Relaxed structures from a DFT study of these cases:
- a Si dangling bond (backed by two Si and one O) with added H near the interface of Hf0.5Zr0.5O2/SiO2 on Si(001)
- a Si dangling bond (backed by two Si and one O) near the interface of Hf0.5Zr0.5O2/SiO2 on Si(001)

They can include metastable forms and reference structures, such as a clean host or a free molecule. Learned potentials proposed many of the starting structures, and made any amorphous part.

A periodic cell (H5Hf17O130Si122Zr16, net moment 1 μB), relaxed in HSE06:
290
Lattice="10.8885 0 0 0 10.8885 0 1.0861 -0.355 38.0228" pbc="T T T"
O 2.879 2.705 0.162
O 8.321 8.113 0.223
Si 4.053 3.832 0.293
Si 9.479 9.249 0.27
Si 1.617 1.71 0.421
Si 2.024 7.018 0.368
Si 4.121 9.363 0.426
Si 7.217 6.959 0.51
Si 7.552 1.791 0.567
Si 9.21 3.57 0.622
Si 0.255 8.101 1.522
Si 2.846 0.031 1.612
Si 5.714 2.768 1.638
Si 8.509 0.009 1.723
Si 3.045 5.44 1.726
Si 8.322 5.371 1.814
Si 5.648 8.179 1.759
Si 0.126 2.745 1.859
Si 4.321 1.36 2.941
Si 9.799 6.782 3.007
Si 1.542 9.481 2.961
Si 1.571 4.142 3.079
Si 4.354 6.784 3.137
Si 7.054 9.564 3.053
Si 9.805 1.289 3.206
Si 6.934 4.091 3.168
Si 3.008 2.737 4.32
Si 5.644 0.017 4.383
Si 8.357 2.696 4.447
Si 2.922 8.176 4.383
Si 8.417 8.16 4.378
Si 0.265 10.759 4.441
Si 0.228 5.482 4.45
Si 5.654 5.458 4.547
Si 1.872 1.115 5.556
Si 6.98 1.362 5.787
Si 4.255 4.075 5.816
Si 9.668 4.156 5.772
Si 1.571 6.849 5.788
Si 7.05 6.849 5.817
Si 4.311 9.516 5.758
Si 9.741 9.494 5.811
H 0.897 2.053 6.452
Si 8.358 0.002 7.115
Si 5.64 2.732 7.148
Si 2.906 5.476 7.135
Si 5.666 8.187 7.14
Si 3.016 -0.043 7.182
Si 8.364 5.481 7.183
Si 0.205 8.156 7.174
Si 10.833 2.992 7.388
Si 4.311 1.393 8.534
Si 9.637 1.363 8.548
Si 6.987 4.094 8.513
Si 4.283 6.819 8.498
Si 1.559 9.536 8.506
Si 7.018 9.559 8.51
Si 1.56 4.192 8.562
Si 9.735 6.82 8.555
Si 11.048 -0.005 9.836
Si 2.941 2.794 9.845
Si 5.685 0.039 9.88
Si 8.299 2.724 9.905
Si 5.631 5.458 9.869
Si 11.085 5.49 9.939
Si 2.939 8.193 9.866
Si 8.356 8.196 9.886
Si 1.545 1.397 11.084
Si 9.668 4.102 11.218
Si 6.974 6.831 11.227
Si 4.342 9.55 11.205
Si 6.983 1.377 11.329
Si 4.295 4.125 11.283
Si 1.569 6.868 11.257
Si 9.689 9.561 11.276
Si 2.955 0.104 12.406
Si 11.044 2.67 12.447
Si 2.95 5.54 12.618
Si 8.32 5.482 12.587
Si 5.668 8.196 12.64
Si 11.09 8.216 12.606
Si 8.31 -0.02 12.709
Si 5.638 2.752 12.686
Si 1.515 4.062 13.717
Si 1.656 9.642 13.765
Si 9.765 1.341 13.942
Si 9.712 6.84 13.941
Si 4.248 1.328 13.95
Si 6.992 4.144 14.04
Si 4.244 6.938 14.062
Si 6.989 9.494 14.163
Si 2.599 2.541 15.083
Si 10.916 5.201 15.07
Si 0.543 0.214 15.182
Si 8.705 2.989 15.197
Si 3.268 8.794 15.226
Si 5.082 10.416 15.242
Si 5.84 5.788 15.332
Si 8.227 7.867 15.479
O 1.526 1.436 15.625
O 9.82 4.107 15.669
O 7.046 6.789 15.781
H 0.813 5.822 16.158
O 3.036 3.353 16.42
O 8.157 2.222 16.531
H 5.36 -0.046 16.642
O 11.198 10.274 16.58
O 5.111 5.426 16.742
O 2.486 8.678 16.695
O 8.902 8.122 16.964
Si 1.285 9.389 17.547
O 6.463 3.572 17.927
Si 7.851 2.748 18.029
Si 2.574 3.411 17.967
O 10.031 5.952 18.004
O 1.056 4.017 18.088
Si 5.302 4.671 18.148
Si 9.784 7.541 18.207
O 11.222 8.278 18.232
O 9.212 3.516 18.504
O 2.645 1.931 18.584
O 3.813 4.231 18.646
Si 10.491 4.532 18.652
O 1.97 10.286 18.704
O 7.462 1.538 18.998
O 5.924 5.596 19.322
Si 2.057 0.785 19.539
O 9.016 7.779 19.643
O 11.44 1.272 19.918
O 6.645 10.117 20.003
O 10.711 4.77 20.226
Si 7.52 0.581 20.285
O 9.111 0.275 20.477
Si 6.37 5.231 20.837
O 2.928 0.625 20.884
Si 10.377 1.046 21.086
O 7.818 4.59 21.115
Si 9.202 8.024 21.24
Hf 5.996 8.833 21.331
O 5.281 4.196 21.48
O 6.358 6.704 21.532
O 10.381 8.974 21.61
O 7.065 1.244 21.675
O 3.259 5.793 21.719
Zr 9.719 4.496 21.843
O 10.028 2.434 21.917
O 4.152 8.268 21.94
O 9.329 6.622 22.099
O 7.859 8.605 22.051
O 2.856 3.182 22.209
Si 3.893 4.401 22.243
O 1.56 7.721 22.198
O 11.024 0.303 22.375
Si 3.024 7.217 22.426
O 5.425 10.286 22.622
Hf 3.137 1.073 22.796
O 11.283 4.814 23.186
Zr 0.695 9.255 23.159
O 2.589 10.001 23.311
Zr 7.585 6.666 23.369
Hf 6.583 0.882 23.57
O 4.884 1.95 23.611
O 1.589 1.847 23.757
O 3.844 4.625 23.898
O 6.468 5.046 23.871
Hf 10.436 1.576 23.981
O 8.41 2.007 24.041
O 8.855 4.902 23.974
O 3.346 7.233 24.095
O 5.879 7.636 24.105
Hf 1.848 3.853 24.22
Zr 4.441 9.227 24.173
O 11.472 7.856 24.718
O 10.633 -0.226 24.794
Zr 10.428 6.049 24.781
O 8.726 7.47 24.835
O 6.243 10.185 24.941
Hf 5.041 5.949 25.042
O 3.714 0.343 25.128
Zr 7.508 3.644 25.072
O 11.004 3.089 25.307
O 1.387 5.503 25.497
O 6.573 1.712 25.567
Zr 4.538 2.215 25.77
O 2.707 3.031 25.945
O 5.586 4.045 25.982
Hf 2.151 7.339 26.066
O 3.704 8.789 26.083
O 6.707 6.287 26.379
O 3.76 6.062 26.568
O 8.629 9.77 26.586
O 9.792 6.015 26.659
Zr 6.833 -0.237 26.812
Hf 8.308 7.595 26.842
Hf 10.539 10.459 26.841
O 1.47 0.795 26.925
O 1.274 9.138 26.936
O 7.989 3.764 26.97
Zr 3.029 10.486 26.975
O 9.946 1.485 27.121
Hf 0.933 2.733 27.209
O 4.714 0.908 27.399
O 6.531 8.817 27.626
Zr 6.502 4.938 27.95
O 1.899 6.889 28.108
O 9.966 7.93 28.107
O 7.278 1.157 28.232
O 10.394 3.935 28.263
O 2.251 3.776 28.388
Hf 8.88 2.522 28.457
O 4.917 3.674 28.513
Zr 3.357 5.487 28.557
O 8.028 6.184 28.605
Hf 9.961 5.876 28.819
O 5.208 6.415 28.911
O 10.62 10.342 28.931
O 2.775 9.714 28.955
Zr 11.712 8.525 29.053
Zr 5.612 1.898 29.264
O 0.92 1.876 29.439
O 7.301 3.475 29.48
Hf 5.785 8.341 29.461
O 5.413 10.47 29.699
O 3.745 1.508 29.962
O 11.073 6.942 30.193
O 9.258 1.878 30.34
Hf 2.365 2.968 30.276
O 2.909 5.098 30.443
O 7.386 8.213 30.461
Hf 3.622 10.368 30.592
Zr 10.89 0.494 30.657
O 9.556 4.662 30.826
O 4.434 8.486 30.976
O 0.898 9.365 30.967
O 5.854 2.511 31.328
Zr 7.926 3.254 31.485
O 1.978 0.855 31.679
O 1.068 3.692 31.727
Si 10.593 4.503 32.042
Si 7.728 8.423 32.022
O 3.514 3.381 32.143
O 7.096 4.949 32.178
Hf 11.175 7.867 32.224
O 2.417 7.217 32.336
O 9.188 7.869 32.281
O 9.893 0.124 32.37
O 7.483 9.971 32.389
Zr 2.526 5.188 32.545
Si 4.839 2.603 32.6
O 7.822 1.722 32.716
O 11.244 5.819 32.696
O 3.232 9.845 32.773
O 6.532 7.612 32.858
Si 8.421 0.261 33.011
O 4.274 1.123 32.977
O 4.763 5.969 33.047
Hf 4.079 7.961 33.036
Si 2.765 0.479 33.071
O 9.801 3.599 33.166
Si 6.407 5.963 33.195
O 5.44 3.314 33.938
O 11.208 8.707 34.022
O 1.944 0.784 34.393
O 2.453 5.23 34.498
O 8.267 0.074 34.63
O 7.215 5.853 34.607
Si 10.013 3.439 34.822
O 3.438 7.639 34.897
O 11.534 2.881 35.175
O 8.822 2.503 35.34
O 9.29 7.456 35.346
O 3.505 2.53 35.427
O 9.653 4.904 35.386
Si 1.977 1.945 35.534
Si 5.128 2.794 35.466
Si 2.474 6.477 35.526
Si 10.779 8.137 35.457
Si 7.836 1.249 35.648
O 6.226 1.581 35.612
Si 8.51 6.058 35.576
O 11.859 6.997 35.834
O 5.449 3.796 36.713
O 10.82 9.218 36.699
O 1.893 1.253 36.996
O 2.914 5.889 36.975
O 8.188 0.792 37.146
O 7.889 5.994 37.074
H 5.857 9.571 37.235
H 10.782 3.653 37.322
O 4.122 7.877 37.986

A periodic cell (H5Hf17O130Si122Zr16, charge -1), relaxed in HSE06:
290
Lattice="10.8885 0 0 0 10.8885 0 1.0861 -0.355 38.0228" pbc="T T T"
O 2.866 2.722 0.138
O 8.337 8.115 0.196
Si 4.04 3.849 0.302
Si 9.477 9.271 0.278
Si 1.608 1.726 0.431
Si 2.021 7.061 0.394
Si 4.118 9.393 0.444
Si 7.22 6.98 0.514
Si 7.518 1.804 0.597
Si 9.185 3.578 0.634
Si 2.839 0.055 1.636
Si 0.257 8.156 1.558
Si 8.498 0.02 1.725
Si 5.68 2.787 1.674
Si 3.039 5.463 1.73
Si 8.321 5.394 1.817
Si 5.65 8.198 1.76
Si 0.116 2.762 1.861
Si 4.278 1.384 2.994
Si 9.799 6.805 3.011
Si 1.542 9.536 3.02
Si 1.571 4.158 3.079
Si 4.357 6.804 3.14
Si 7.053 9.578 3.06
Si 9.796 1.298 3.206
Si 6.936 4.112 3.175
Si 5.647 0.036 4.385
Si 2.936 2.744 4.394
Si 8.356 2.709 4.45
Si 0.231 5.498 4.442
Si 2.924 8.186 4.4
Si 8.426 8.181 4.387
Si 0.265 10.84 4.51
Si 5.658 5.474 4.554
Si 1.615 1.376 5.808
Si 6.989 1.362 5.795
Si 4.26 4.088 5.818
Si 9.744 4.107 5.771
Si 7.075 6.848 5.82
Si 1.57 6.85 5.799
Si 4.31 9.547 5.757
Si 9.751 9.509 5.825
Si 8.38 0.01 7.137
Si 5.647 2.737 7.146
Si 0.223 2.759 7.133
Si 2.92 5.479 7.144
Si 2.994 0.023 7.155
Si 8.412 5.459 7.176
Si 0.221 8.179 7.191
Si 5.678 8.205 7.151
Si 4.322 1.395 8.537
Si 9.695 1.434 8.463
Si 1.58 4.118 8.506
Si 6.999 4.1 8.504
Si 4.314 6.809 8.498
Si 1.654 9.51 8.483
Si 7.044 9.56 8.52
Si 9.759 6.821 8.553
H 9.919 9.694 8.648
Si 10.873 10.678 9.634
Si 5.695 0.029 9.874
Si 2.917 2.743 9.863
Si 8.342 2.741 9.86
Si 5.641 5.439 9.868
Si 11.105 5.443 9.889
Si 2.989 8.176 9.866
Si 8.376 8.186 9.893
Si 1.459 1.269 10.971
Si 9.693 4.09 11.209
Si 1.588 6.832 11.219
Si 6.986 6.818 11.218
Si 4.359 9.546 11.216
Si 7.033 1.364 11.29
Si 4.297 4.089 11.262
Si 9.678 9.524 11.322
Si 2.932 0.104 12.364
Si 11.073 2.619 12.392
Si 2.961 5.511 12.602
Si 8.338 5.468 12.575
Si 5.683 8.181 12.637
Si 11.109 8.176 12.598
Si 8.321 -0.034 12.722
Si 5.668 2.729 12.652
Si 1.516 4.024 13.684
Si 1.677 9.614 13.743
Si 4.262 1.303 13.909
Si 9.79 1.334 13.926
Si 9.73 6.813 13.94
Si 7.013 4.122 14.021
Si 4.253 6.917 14.05
Si 6.994 9.484 14.164
Si 2.618 2.516 15.05
Si 10.93 5.166 15.054
Si 0.564 0.192 15.156
Si 8.728 2.973 15.184
Si 3.281 8.777 15.214
Si 5.082 10.403 15.229
Si 5.86 5.769 15.309
Si 8.238 7.851 15.464
O 1.567 1.397 15.614
O 9.838 4.084 15.692
O 7.062 6.768 15.782
H 0.836 5.782 16.142
O 3.044 3.332 16.4
O 8.168 2.211 16.528
H 5.351 -0.05 16.632
O 11.209 10.265 16.57
O 5.135 5.401 16.729
O 2.498 8.664 16.695
O 8.904 8.108 16.965
Si 1.294 9.378 17.528
Si 2.586 3.395 17.941
Si 7.868 2.735 18.019
O 6.478 3.556 17.953
O 10.042 5.944 18.014
O 1.071 4.003 18.09
Si 5.312 4.656 18.133
Si 9.794 7.534 18.196
O 11.23 8.273 18.232
O 9.225 3.502 18.514
O 2.653 1.921 18.578
O 3.823 4.214 18.632
Si 10.504 4.519 18.639
O 1.97 10.272 18.705
O 7.49 1.522 18.997
O 5.92 5.586 19.321
Si 2.058 0.775 19.523
O 9.033 7.773 19.646
O 11.442 1.267 19.915
O 6.654 10.112 20.01
O 10.72 4.754 20.222
Si 7.53 0.577 20.286
O 9.116 0.263 20.506
Si 6.367 5.222 20.831
O 2.926 0.623 20.878
Si 10.389 1.041 21.088
O 7.817 4.59 21.126
Si 9.208 8.015 21.239
Hf 6 8.822 21.323
O 5.281 4.189 21.485
O 6.352 6.693 21.534
O 10.373 8.973 21.636
O 7.063 1.246 21.672
O 3.26 5.793 21.724
Zr 9.726 4.493 21.83
O 10.035 2.428 21.924
O 4.154 8.267 21.951
O 7.859 8.587 22.049
O 9.338 6.614 22.104
O 2.85 3.184 22.21
Si 3.892 4.399 22.244
O 1.562 7.722 22.205
O 11.05 0.306 22.377
Si 3.026 7.217 22.431
O 5.443 10.272 22.623
Hf 3.128 1.075 22.782
O 11.282 4.811 23.19
Zr 0.7 9.257 23.166
O 2.599 10.003 23.316
Zr 7.585 6.654 23.363
Hf 6.583 0.88 23.563
O 4.877 1.938 23.605
O 1.594 1.85 23.767
O 3.845 4.619 23.901
O 6.467 5.039 23.878
Hf 10.439 1.579 23.98
O 8.412 2.002 24.044
O 8.855 4.899 23.982
O 3.347 7.229 24.101
O 5.881 7.629 24.11
Hf 1.847 3.855 24.225
Zr 4.447 9.225 24.173
O 11.472 7.858 24.724
O 10.634 -0.223 24.797
Zr 10.426 6.05 24.779
O 8.721 7.467 24.834
O 6.243 10.186 24.944
Hf 5.041 5.946 25.047
O 3.715 0.341 25.143
Zr 7.51 3.642 25.075
O 11.004 3.087 25.312
O 1.385 5.505 25.5
O 6.57 1.713 25.564
Zr 4.534 2.212 25.767
O 2.707 3.034 25.952
O 5.586 4.043 25.989
Hf 2.151 7.339 26.072
O 3.704 8.788 26.086
O 6.704 6.291 26.385
O 3.759 6.061 26.573
O 8.63 9.772 26.587
O 9.791 6.02 26.66
Zr 6.835 -0.23 26.813
Hf 8.308 7.596 26.841
Hf 10.54 10.462 26.845
O 1.47 0.797 26.93
O 1.275 9.141 26.94
O 7.989 3.767 26.974
Zr 3.03 10.487 26.98
O 9.945 1.487 27.128
Hf 0.934 2.735 27.217
O 4.715 0.917 27.405
O 6.528 8.827 27.628
Zr 6.502 4.942 27.955
O 1.901 6.895 28.113
O 9.966 7.935 28.107
O 7.278 1.164 28.233
O 10.394 3.941 28.264
O 2.249 3.782 28.393
Hf 8.88 2.527 28.462
O 4.916 3.687 28.525
Zr 3.359 5.491 28.567
O 8.028 6.19 28.607
Hf 9.962 5.882 28.823
O 5.209 6.424 28.916
O 10.619 10.347 28.935
O 2.775 9.72 28.963
Zr 11.711 8.53 29.059
Zr 5.611 1.905 29.27
O 0.918 1.883 29.44
O 7.302 3.482 29.483
Hf 5.781 8.352 29.465
O 5.414 10.484 29.706
O 3.742 1.519 29.963
O 11.074 6.946 30.193
O 9.258 1.884 30.342
Hf 2.36 2.976 30.284
O 2.905 5.105 30.449
O 7.385 8.227 30.461
Hf 3.623 10.38 30.599
Zr 10.888 0.5 30.663
O 9.556 4.672 30.825
O 4.433 8.497 30.978
O 0.89 9.371 30.972
O 5.849 2.523 31.329
Zr 7.925 3.264 31.493
O 1.973 0.863 31.678
O 1.063 3.698 31.733
Si 10.589 4.511 32.046
Si 7.727 8.429 32.024
O 3.509 3.388 32.146
O 7.089 4.96 32.174
Hf 11.174 7.875 32.236
O 2.414 7.224 32.34
O 9.186 7.87 32.274
O 9.89 0.137 32.374
O 7.486 9.976 32.397
Si 4.835 2.611 32.605
Zr 2.523 5.194 32.562
O 7.814 1.725 32.71
O 11.243 5.825 32.7
O 3.225 9.854 32.771
O 6.528 7.62 32.854
Si 8.418 0.27 33.021
O 4.271 1.126 32.965
O 4.758 5.979 33.048
Hf 4.074 7.969 33.045
Si 2.759 0.488 33.074
O 9.788 3.609 33.163
Si 6.403 5.97 33.198
O 5.436 3.324 33.939
O 11.194 8.73 34.018
O 1.937 0.794 34.39
O 2.459 5.249 34.508
O 8.262 0.089 34.638
O 7.211 5.862 34.604
Si 10.004 3.451 34.827
O 3.432 7.656 34.897
O 11.527 2.891 35.163
O 8.807 2.518 35.331
O 9.279 7.474 35.331
O 3.495 2.544 35.409
O 9.648 4.922 35.374
Si 1.97 1.955 35.538
Si 5.119 2.806 35.474
Si 2.466 6.499 35.541
Si 10.766 8.159 35.461
O 6.214 1.588 35.602
Si 8.505 6.074 35.58
Si 7.824 1.264 35.661
O 11.844 7.01 35.809
O 5.445 3.808 36.712
O 10.82 9.237 36.696
O 1.889 1.261 36.992
O 2.892 5.931 36.995
O 7.885 6.012 37.071
O 8.169 0.819 37.157
H 10.729 3.63 37.312
H 5.848 9.61 37.253
O 4.123 7.907 37.981

A periodic cell (H5Hf17O130Si122Zr16, net moment 1 μB), relaxed in HSE06:
290
Lattice="10.8885 0 0 0 10.8885 0 1.0861 -0.355 38.0228" pbc="T T T"
O 2.864 2.726 0.162
O 8.334 8.118 0.22
Si 4.04 3.851 0.295
Si 9.476 9.272 0.27
Si 1.605 1.727 0.424
Si 2.021 7.06 0.382
Si 4.12 9.397 0.439
Si 7.217 6.978 0.506
Si 7.518 1.805 0.585
Si 9.187 3.58 0.629
Si 2.837 0.058 1.63
Si 0.257 8.155 1.551
Si 8.497 0.023 1.72
Si 5.681 2.787 1.667
Si 3.039 5.465 1.722
Si 8.318 5.394 1.813
Si 5.65 8.199 1.756
Si 0.113 2.761 1.858
Si 4.278 1.385 2.986
Si 9.798 6.807 3.006
Si 1.541 9.536 3.01
Si 1.57 4.16 3.07
Si 4.356 6.805 3.133
Si 7.052 9.579 3.057
Si 9.794 1.298 3.201
Si 6.934 4.112 3.168
Si 5.64 0.033 4.381
Si 2.937 2.747 4.383
Si 8.357 2.712 4.443
Si 0.225 5.493 4.436
Si 2.925 8.19 4.389
Si 8.424 8.18 4.386
Si 5.656 5.475 4.545
Si 0.267 10.841 4.503
Si 1.615 1.38 5.795
Si 6.985 1.367 5.78
Si 4.26 4.087 5.808
Si 9.74 4.105 5.773
Si 1.58 6.841 5.778
Si 7.071 6.847 5.812
Si 4.304 9.544 5.761
Si 9.755 9.511 5.821
Si 8.37 0.022 7.123
Si 5.649 2.739 7.138
Si 0.225 2.752 7.129
Si 2.921 5.479 7.136
Si 5.679 8.203 7.146
Si 2.983 0.034 7.152
Si 8.408 5.465 7.171
Si 0.24 8.162 7.171
Si 4.331 1.389 8.527
Si 9.69 1.432 8.469
Si 1.57 4.127 8.494
Si 6.999 4.101 8.498
Si 4.308 6.812 8.492
Si 9.761 6.824 8.55
Si 1.647 9.51 8.487
Si 7.045 9.56 8.517
H 10.125 9.81 8.718
Si 10.939 10.771 9.75
Si 2.946 2.775 9.831
Si 5.699 0.028 9.875
Si 8.331 2.739 9.865
Si 5.64 5.441 9.863
Si 11.102 5.445 9.891
Si 2.982 8.171 9.874
Si 8.367 8.177 9.899
Si 1.542 1.346 11.035
Si 9.682 4.094 11.205
Si 1.586 6.824 11.223
Si 6.98 6.807 11.227
Si 4.369 9.533 11.211
Si 7.027 1.362 11.295
Si 4.307 4.098 11.273
Si 9.674 9.52 11.329
Si 2.95 0.071 12.387
Si 11.042 2.623 12.409
Si 2.959 5.51 12.607
Si 8.332 5.46 12.586
Si 5.682 8.174 12.645
Si 11.107 8.163 12.599
Si 8.308 -0.038 12.727
Si 5.668 2.727 12.659
Si 1.518 4.018 13.685
Si 1.665 9.602 13.752
Si 4.262 1.306 13.918
Si 9.777 1.319 13.938
Si 9.725 6.809 13.945
Si 7.004 4.117 14.036
Si 4.249 6.913 14.057
Si 6.991 9.474 14.174
Si 2.614 2.515 15.062
Si 10.928 5.16 15.055
Si 0.556 0.181 15.167
Si 8.717 2.962 15.196
Si 3.274 8.77 15.224
Si 5.078 10.397 15.233
Si 5.849 5.765 15.325
Si 8.239 7.845 15.479
O 1.559 1.391 15.6
O 9.834 4.076 15.671
O 7.059 6.763 15.771
H 0.847 5.77 16.135
O 3.034 3.332 16.402
O 8.172 2.193 16.532
H 5.343 -0.045 16.631
O 11.207 10.255 16.572
O 5.116 5.413 16.736
O 2.493 8.662 16.694
O 8.907 8.102 16.965
Si 1.292 9.373 17.544
O 6.48 3.566 17.905
Si 7.862 2.733 18.025
Si 2.581 3.389 17.953
O 10.043 5.936 17.998
O 1.067 4 18.086
Si 5.311 4.655 18.139
Si 9.792 7.523 18.206
O 11.229 8.262 18.229
O 9.223 3.499 18.501
O 2.649 1.909 18.57
O 3.824 4.204 18.631
Si 10.501 4.516 18.649
O 1.971 10.271 18.706
O 7.458 1.535 19.003
O 5.927 5.576 19.32
Si 2.06 0.772 19.536
O 9.026 7.763 19.643
O 11.444 1.265 19.917
O 6.648 10.112 20.006
O 10.715 4.757 20.224
Si 7.522 0.576 20.288
O 9.114 0.273 20.477
Si 6.371 5.222 20.838
O 2.931 0.62 20.881
Si 10.381 1.042 21.086
O 7.82 4.583 21.118
Si 9.207 8.015 21.24
Hf 5.997 8.827 21.334
O 5.282 4.189 21.484
O 6.358 6.697 21.528
O 10.381 8.97 21.611
O 7.068 1.239 21.678
O 3.26 5.789 21.721
Zr 9.723 4.492 21.843
O 10.031 2.43 21.917
O 4.151 8.265 21.939
O 7.862 8.595 22.049
O 9.333 6.615 22.1
O 2.856 3.179 22.21
Si 3.893 4.397 22.246
O 1.56 7.717 22.2
O 11.028 0.3 22.376
Si 3.025 7.214 22.427
O 5.429 10.282 22.624
Hf 3.135 1.072 22.795
O 11.283 4.811 23.188
Zr 0.696 9.252 23.16
O 2.59 9.999 23.312
Zr 7.586 6.662 23.369
Hf 6.583 0.88 23.572
O 4.883 1.947 23.61
O 1.59 1.846 23.759
O 3.845 4.621 23.901
O 6.468 5.044 23.874
Hf 10.436 1.574 23.983
O 8.411 2.005 24.043
O 8.856 4.9 23.976
O 3.347 7.231 24.097
O 5.88 7.634 24.101
Hf 1.847 3.852 24.223
Zr 4.441 9.227 24.175
O 11.471 7.855 24.719
O 10.633 -0.227 24.796
Zr 10.427 6.048 24.782
O 8.724 7.468 24.835
O 6.241 10.186 24.944
Hf 5.04 5.949 25.044
O 3.712 0.343 25.13
Zr 7.508 3.643 25.074
O 11.003 3.087 25.309
O 1.386 5.503 25.499
O 6.572 1.713 25.568
Zr 4.536 2.217 25.77
O 2.705 3.032 25.949
O 5.585 4.045 25.985
Hf 2.15 7.339 26.07
O 3.702 8.789 26.084
O 6.704 6.29 26.38
O 3.76 6.063 26.571
O 8.627 9.772 26.587
O 9.791 6.018 26.66
Zr 6.832 -0.234 26.815
Hf 8.307 7.597 26.843
Hf 10.537 10.461 26.843
O 1.467 0.797 26.927
O 1.272 9.14 26.937
O 7.988 3.767 26.972
Zr 3.027 10.488 26.975
O 9.943 1.487 27.124
Hf 0.931 2.735 27.215
O 4.711 0.914 27.401
O 6.528 8.821 27.628
Zr 6.5 4.943 27.953
O 1.897 6.892 28.111
O 9.965 7.934 28.106
O 7.275 1.162 28.234
O 10.391 3.939 28.265
O 2.248 3.78 28.392
Hf 8.877 2.525 28.459
O 4.914 3.682 28.518
Zr 3.357 5.49 28.563
O 8.027 6.189 28.606
Hf 9.96 5.881 28.822
O 5.207 6.42 28.915
O 10.617 10.346 28.933
O 2.773 9.719 28.956
Zr 11.71 8.529 29.055
Zr 5.608 1.904 29.267
O 0.916 1.882 29.44
O 7.299 3.481 29.481
Hf 5.782 8.348 29.464
O 5.409 10.478 29.701
O 3.741 1.516 29.965
O 11.071 6.948 30.195
O 9.254 1.884 30.342
Hf 2.359 2.974 30.282
O 2.903 5.105 30.448
O 7.385 8.227 30.462
Hf 3.617 10.376 30.593
Zr 10.886 0.5 30.659
O 9.554 4.67 30.828
O 4.43 8.493 30.977
O 0.897 9.372 30.969
O 5.85 2.518 31.33
Zr 7.923 3.261 31.487
O 1.973 0.865 31.68
O 1.064 3.698 31.734
Si 10.589 4.511 32.046
Si 7.726 8.432 32.024
O 3.51 3.389 32.146
O 7.09 4.957 32.177
Hf 11.172 7.875 32.226
O 2.413 7.225 32.34
O 9.185 7.875 32.281
O 9.891 0.134 32.374
O 7.482 9.979 32.398
Si 4.835 2.611 32.602
Zr 2.523 5.195 32.554
O 7.818 1.73 32.719
O 11.242 5.826 32.7
O 3.228 9.855 32.772
O 6.528 7.62 32.855
Si 8.419 0.271 33.018
O 4.27 1.132 32.979
O 4.758 5.979 33.049
Hf 4.075 7.971 33.037
Si 2.761 0.488 33.072
O 9.793 3.609 33.168
Si 6.403 5.972 33.194
O 5.435 3.325 33.939
O 11.2 8.724 34.019
O 1.939 0.795 34.392
O 2.454 5.247 34.508
O 8.265 0.088 34.638
O 7.211 5.863 34.605
Si 10.006 3.451 34.825
O 3.434 7.657 34.9
O 11.528 2.893 35.175
O 8.814 2.518 35.344
O 9.282 7.473 35.343
O 3.497 2.543 35.426
O 9.649 4.92 35.384
Si 1.97 1.956 35.534
Si 5.121 2.805 35.467
Si 2.468 6.499 35.532
Si 10.771 8.156 35.456
O 6.217 1.591 35.609
Si 8.506 6.073 35.573
Si 7.827 1.264 35.654
O 11.85 7.014 35.828
O 5.444 3.806 36.714
O 10.816 9.236 36.697
O 1.887 1.262 36.995
O 2.898 5.929 36.991
O 7.885 6.013 37.071
O 8.167 0.815 37.157
H 10.745 3.642 37.317
H 5.853 9.616 37.252
O 4.123 7.912 37.991
